MACE-MPA-0 (machine-learned potential) predicts that Ta₃TiSi₈ (C222) has a maximum phonon frequency at Γ (simulation cell) of 370.8 cm^-1 and an enthalpy of mixing ΔH_mix from the Fddd end members TiSi₂ and TaSi₂ of 0.689 meV atom⁻¹.
DFT-r2SCAN gives HgF2 (Fm-3m) a maximum phonon frequency at Γ (simulation cell) of 245.3 cm^-1.
HSE06+D3(BJ) gives Hf2Te2SeS7 (P1) a maximum phonon frequency at Γ (simulation cell) of 334.2 cm^-1 and an enthalpy of mixing ΔH_mix from the C2/m end members HfTeSe₄ and HfTeS₄ of -5.322 meV atom⁻¹.
DFT-r2SCAN gives Sr2CaB2O6 (C2/m) a maximum phonon frequency at Γ (simulation cell) of 1265 cm^-1.
DFT-r2SCAN predicts that Cs₃La₂ScS₆ (Cm) has a maximum phonon frequency at Γ (simulation cell) of 262.0 cm^-1 and an enthalpy of mixing ΔH_mix from the R3m end members CsScS₂ and CsLaS₂ of 22.40 meV atom⁻¹.
DFT-PBEsol predicts that LaPbO (P4/nmm) has a maximum phonon frequency at Γ (simulation cell) of 489.6 cm^-1.
DFT-PBEsol gives BaCuSn₃ (I4mm) a maximum phonon frequency at Γ (simulation cell) of 179.4 cm^-1.
DFT-HSE06 gives Cd₂ZnSe₂Te (Imm2) a maximum phonon frequency at Γ (simulation cell) of 197.0 cm^-1.